Calculated properties

Compound; Symmetry; experimental value; Theory; Calculated band gap [eV]
LiAsBr₄; C2/m, monoclinic; -; HSE06@PBE; 2.77
NiAs-type MgTe; P63/mmc; MgTe (phase not stated): band gap = 3.49 eV; HSE06@PBE; 1.51